Within B2GP-PLYP-D3(BJ)//ωB97X-D3(BJ), the splitting of a free IrBr<sub>4</sub> molecule into neutral IrBr<sub>3</sub> and Br fragments (remark: not checked against measurements; a ground state's spin is unsure) is found to have a ΔE<sub>diss</sub>(0 K) of 2.03 eV.